TiAg3 (space group I4/mmm) was studied in DFT (r2SCAN), where its V/N equals 17 Å³/atom.